First-principles data

defect chalcopyrite In2Se4Zn, neutral Zn-on-In antisite (Zn(In)) (site 1 of 2), 35-atom cell, μi = μi(pure element) by LDA (remark: doubtful: it includes the strain energy of another functional's geometry) => defect formation energy 1.16 eV
Al3GaAs4 (P-43m) by MACE-MPA-0 (machine-learned potential) => maximum zone-centre vibrational frequency of the computational cell 330.8 cm^-1, mixing energy relative to GaAs and AlAs in the F-43m structure -1.955 meV atom⁻¹
α-ThSi2-type LaSi2 (100) surface, film thickness 4.3 Å by PBE => specific surface energy 1.02 J/m2
CGeSi6 (010) surface (Cm), film thickness 9.3 Å by PET-OMat-S (machine-learned potential) => specific surface energy 1.24 J/m2
BaSr3 (Fm-3m) by r2SCAN+SOC => density of electronic states g(E) within roughly 0.4 eV on either side of the Fermi level 1.409 states/eV per atom
CsCl-type CsBr (Pm-3m), (110) surface, 6.0 Å film by SevenNet-0 (machine-learned potential) => specific surface energy 0.09 J/m2
SSeZr (P-6m2), Cl-for-Se substitution (Cl(Se)), 1-in-8 replacement by PBE+D3(BJ) => ΔE_sub -1.11 eV
Al2Ga2As3Sb (Pmm2) by PET-MAD-S 1.6 (machine-learned potential) => mean atomic volume 24.4 Å3/atom